Computed values

Within DFT-r2SCAN, SrNiSn3 [Pmn21] is found to have an enthalpy of formation of -0.40 eV/atom.
CuZnAs2O7 [P2_1/c, No. 14] was studied in r2SCAN+U, where its enthalpy of formation equals -1.39 eV/atom.